First-principles data

r2SCAN run on BiSc3Se2 (Immm), keeping the Sc3BiTe2 lattice finished: density of states within about 0.2 eV of the Fermi energy = 0.701 states/eV per atom
rev-vdW-DF2 run on CrB-type niobium monoboride (Cmcm), +3% biaxial strain parallel to (010) finished: density of states within about 0.2 eV of the Fermi energy = 0.241 states/eV per atom, mean magnitude of the group velocity on the Fermi surface = 5.343 10⁵ m/s
mBEEF run on PSb2Sc4Se (P4/mmm) finished: density of states within about 0.2 eV of the Fermi energy = 0.270 states/eV per atom
r2SCAN run on CGe3Si6 (R3m), (0001) plane strained biaxially by +2%, remaining dimensions unchanged finished: density of states within about 0.2 eV of the Fermi energy = 0.044 states/eV per atom, energy relative to the unstrained structure = 10.44 meV per atom, avg. in-plane stress (+ = tension) = 4.289 GPa
r2SCAN run on NbNi6Si (P4/mmm) finished: density of states within about 0.2 eV of the Fermi energy = 0.561 states/eV per atom
r²SCAN+rVV10 run on VInO3 (P63/mmc), on the lattice of VGaO3 finished: density of states within about 0.2 eV of the Fermi energy = 0.736 states/eV per atom, spin polarisation of the electronic states near the Fermi level = 100 %, maximum site-projected spin moment = 1.933 μB
OFR2 run on Al5Co4Hf (P4/mmm) finished: density of states within about 0.2 eV of the Fermi energy = 0.402 states/eV per atom
PBEsol run on Co2Cu3Ni2 (Imm2) finished: density of states within about 0.2 eV of the Fermi energy = 1.068 states/eV per atom, spin polarisation of the electronic states near the Fermi level = -66.42 %, polycrystalline shear modulus in the Voigt-Reuss-Hill approximation = 83.48 GPa, Hill-averaged Young's modulus = 220.3 GPa, maximum site-projected spin moment = 1.666 μB, Poisson's ratio νH in the Hill approximation = 0.320
OFR2 run on AlPtZr (P-62m) (remark: doubtful: it relaxed to a cell whose proportions differ from the given one's by over 8%) finished: density of states within about 0.2 eV of the Fermi energy = 0.601 states/eV per atom
LDA run on rock salt yttrium arsenide (Fm-3m) finished: density of states within about 0.2 eV of the Fermi energy = 0.118 states/eV per atom
r2SCAN run on Bi2GeHg (I-42d), ε = +1.6% along [110], all other strain components zero finished: density of states within about 0.2 eV of the Fermi energy = 0.156 states/eV per atom, energy relative to the unstrained structure = 1.498 meV per atom, uniaxial stress σ (positive in tension) = 0.966 GPa
r2SCAN run on As3B2In2Sb (Fmm2) finished: density of states within about 0.2 eV of the Fermi energy = 0.040 states/eV per atom
r2SCAN run on Bi2Cd4O (I4/mmm), keeping the Ca4Bi2O lattice finished: density of states within about 0.2 eV of the Fermi energy = 0.370 states/eV per atom
PBEsol run on Ag7Cu (Cmmm) finished: density of states within about 0.2 eV of the Fermi energy = 0.247 states/eV per atom
PBEsol+SOC run on K2NiF4-type La2NiO4, under uniaxial strain of +4.5% in the [001] direction (remark: not the ground state) finished: density of states within about 0.2 eV of the Fermi energy = 0.284 states/eV per atom, maximum site-projected spin moment = 0.558 μB, maximum absolute local orbital moment = 0.019 μB; vs observed: unstrained La2NiO4 (phase not stated): ordered moment = 1.68 μB (for Ni, neutron diffraction)
rev-vdW-DF2 run on HfSTe (Aem2) finished: density of states within about 0.2 eV of the Fermi energy = 0.255 states/eV per atom
LDA run on AlCu4Pt2 (C2/m), keeping the Co2Cu4Al lattice finished: density of states within about 0.2 eV of the Fermi energy = 0.322 states/eV per atom
PBEsol run on β-brass (CuZn) (Pm-3m), -1.5% biaxial strain in the (111) plane finished: density of states within about 0.2 eV of the Fermi energy = 0.240 states/eV per atom, mean magnitude of the group velocity on the Fermi surface = 13.04 10⁵ m/s, energy relative to the unstrained structure = 5.108 meV per atom, avg. in-plane stress (+ = tension) = -4.675 GPa
r2SCAN run on CuNiTi4 (P4/mmm), external pressure of 2 GPa finished: density of states within about 0.2 eV of the Fermi energy = 0.616 states/eV per atom
r²SCAN+SOC run on NbPt2 (Fd-3m), keeping the NbNi2 lattice finished: density of states within about 0.2 eV of the Fermi energy = 0.803 states/eV per atom
LDA run on Pt6SbSi (P4/mmm) finished: density of states within about 0.2 eV of the Fermi energy = 0.660 states/eV per atom
HSE03 run on CuAlOSe (P4/nmm) finished: density of states within about 0.2 eV of the Fermi energy = 0.139 states/eV per atom
SCAN+rVV10 run on MoSeTe (Pmn21) finished: density of states within about 0.2 eV of the Fermi energy = 0.271 states/eV per atom
r²SCAN+SOC run on CuGa2Te4 (I-42m), initial space group I-42m finished: density of states within about 0.2 eV of the Fermi energy = 0.461 states/eV per atom, energy per atom referenced to the Fmm2 structure = -0.94 meV per atom